According to r²SCAN+rVV10, triclinic C₇H₇NO₆Sr (P1̄) has a 11 component of the elastic stiffness tensor in Voigt notation of 29.7 GPa, a 12 component of the elastic stiffness tensor in Voigt notation of 25.0 GPa, a 13 component of the elastic stiffness tensor in Voigt notation of 17.6 GPa, a 22 component of the elastic stiffness tensor in Voigt notation of 75.8 GPa, a 23 component of the elastic stiffness tensor in Voigt notation of 28.5 GPa and a 33 component of the elastic stiffness tensor in Voigt notation of 82.9 GPa.